RbKCd2As2 (space group P-3m1), neutral K-on-Rb antisite, 24-atom cell, from the pure elements
functional: PET-OMAD-S (machine-learned potential)
defect formation energy: 0.00 eV

HfIr₂In (space group I4/mmm), neutral hafnium vacancy (V(Hf)), relative to the pure elements, supercell of 32 atoms
functional: PET-OMat-S (machine-learned potential)
defect formation energy: 4.19 eV

PtGe₂ (space group P1̄), neutral platinum vacancy (V(Pt)), in the germanium-rich limit, using a cell of 36 atoms
functional: optB88-vdW
remark: doubtful: it includes the strain energy of another functional's geometry
defect formation energy: 1.39 eV

Mg2AuAg (space group P4/mmm), neutral Au-on-Ag antisite, 32-atom cell, from the pure elements
functional: HSE06 hybrid DFT
remark: doubtful: it includes the strain energy of another functional's geometry
defect formation energy: -0.75 eV

Mg3WRh4 (space group I4/mmm), neutral W-on-Rh antisite, 32-atom cell, from the pure elements
functional: DFT (PBEsol)
defect formation energy: 2.79 eV

La2RhPdGe4 (space group Pm), neutral Ge vacancy (site 2 of 4), 32-atom cell, from the pure elements
functional: HSE06 hybrid DFT
remark: doubtful: it includes the strain energy of another functional's geometry
defect formation energy: 1.98 eV

TiCuAl₆ (space group P4/mmm), neutral titanium-on-copper antisite (Ti(Cu)), relative to the pure elements, supercell of 32 atoms
functional: r2SCAN meta-GGA
defect formation energy: -1.79 eV

In2GaAl3Sb6 (space group P3m1), neutral In vacancy (site 2 of 2), 36-atom cell, from the pure elements
functional: DFT (PBEsol)
remark: doubtful
defect formation energy: 1.80 eV

Na₂LiTaS₄ (space group P4̄2m), neutral tantalum-on-lithium antisite (Ta(Li)), relative to the pure elements, supercell of 32 atoms
functional: DFT (PBEsol)
defect formation energy: 2.38 eV

TaVRh₆ (space group P4/mmm), neutral vanadium-on-tantalum antisite, relative to the pure elements, supercell of 32 atoms
functional: r2SCAN+SOC
remark: doubtful: it includes the strain energy of another functional's geometry
defect formation energy: 0.93 eV

Hf₂TiInN (space group P4/mmm), neutral hafnium-on-titanium antisite (Hf(Ti)), relative to the pure elements, supercell of 30 atoms
functional: HSE06 hybrid DFT
remark: doubtful: it includes the strain energy of another functional's geometry
defect formation energy: 0.43 eV

BaSrSiO₄ (space group P2₁/m), neutral oxygen vacancy (V(O)) (site 1 of 3), relative to the pure elements, supercell of 28 atoms
functional: DFT (PBEsol)
defect formation energy: 5.74 eV

MnGaGe (space group I4/mmm), neutral germanium vacancy (V(Ge)), relative to the pure elements, supercell of 30 atoms
functional: r2SCAN+rVV10
remark: doubtful: it includes the strain energy of another functional's geometry
defect formation energy: 1.56 eV

Ca₂Ni₃GaGe₄ (space group P4̄m2), neutral nickel vacancy (V(Ni)) (5-fold site), relative to the pure elements, supercell of 30 atoms
functional: HSE06 hybrid DFT
remark: doubtful: it includes the strain energy of another functional's geometry
defect formation energy: 1.21 eV

Rh₂PtSn (space group P4/mmm), neutral platinum-on-rhodium antisite (Pt(Rh)), relative to the pure elements, supercell of 32 atoms
functional: PET-OMat-S (machine-learned potential)
defect formation energy: -0.18 eV

Ag₂AuVS₄ (space group I4̄2m), neutral gold vacancy (Vac(Au)), relative to the pure elements, supercell of 32 atoms
functional: r2SCAN meta-GGA
defect formation energy: 0.15 eV

MgTiCu₄ (space group P4/mmm), neutral titanium-on-copper antisite (Ti(Cu)) (9-fold site), relative to the pure elements, supercell of 24 atoms
functional: PET-OMat-S (machine-learned potential)
defect formation energy: 1.08 eV

ZnO (space group P3m1), neutral zinc vacancy (V(Zn)) (site 1 of 6), in the oxygen-rich limit, using a cell of 36 atoms
functional: r2SCAN meta-GGA
defect formation energy: 2.79 eV

MgSc₂Pd₃ (space group P4/mmm), neutral palladium vacancy (V(Pd)) (next to 6 Pd and 8 Sc), relative to the pure elements, supercell of 24 atoms
functional: HSE06 hybrid DFT
remark: doubtful: it includes the strain energy of another functional's geometry
defect formation energy: 2.47 eV

In3AlAs4 (space group Cm), neutral In-on-As antisite (site 4 of 8), 48-atom cell, from the pure elements
functional: r2SCAN meta-GGA
defect formation energy: 2.38 eV

Pd₉In₂Sb (space group P4/mmm), neutral palladium vacancy (V(Pd)) (site 4 of 4), relative to the pure elements, supercell of 24 atoms
functional: r2SCAN meta-GGA
defect formation energy: 0.96 eV

ordered Ge₀.₈₇₅Si₀.₁₂₅ (space group P2₁/m), neutral silicon vacancy (V(Si)), in the germanium-rich limit, using a cell of 64 atoms
functional: PET-OMat-S (machine-learned potential)
defect formation energy: 2.42 eV

Ta2Mo3 (space group I4/mmm), neutral Mo-on-Ta antisite, 25-atom cell, Mo-rich
functional: PET-MAD-S 1.6 (machine-learned potential)
defect formation energy: -0.02 eV

Ca2RhIn8 (space group P4/mmm), neutral In vacancy (site 1 of 3), 33-atom cell, from the pure elements
functional: r2SCAN meta-GGA
defect formation energy: 0.78 eV